Calculations on Cl6 V1 Zr1 [P-31m, No. 162] (wavelength: 589) with HSE06 with independent particles, at 589 nm yield a refractive index at 589 nm, if that lies below the direct gap, on HSE06's bands of 2.00 and a birefringence at 589 nm, if that lies below the direct gap, on HSE06's bands of 0.443.
Calculations on Bi1 Mg3 Rh3 [R-3m, No. 166] with r2SCAN yield a mass that the first step gives off as Mg of 1.5 %.